Computed values

Calculations on the aqueous oxidation of the Si-Si bond of SiH2(OH)-SiH2BH3⁻ (a cluster model of boron-doped silicon) by peracetic acid (3 additional explicit water molecules, 1 M etchant, stepwise oxidation) with B3LYP-D4/C-PCM (remark: this method missed its lab check) yield a Gibbs free energy at 25 °C of the upper point relative to the lower point (points taken from the ωB97M-V barrier) of 89.6 kJ mol⁻¹.
Calculations on a Pca2_1 ZrO2 (111) slab in vacuum (5 cation layers) (polarization along c, 1 Cl⁻ adsorbed on the positive surface and 1 H⁺ on the negative surface per 46 Å² cell) with r2SCAN+rVV10 (remark: the same calculation in HSE06 missed its lab check; sensitive to the arrangement of H; the k-mesh can miss a band edge) yield an ionization energy from the bulk VBM at the positive polar surface of 7.75 eV and a bulk-referenced IP on the negative side of the polarization of 6.47 eV.